Computed values

1. orthorhombic Si₅C(100) slab [Imm2], 5.3 Å film: PBE E_vac − EF 5.11 eV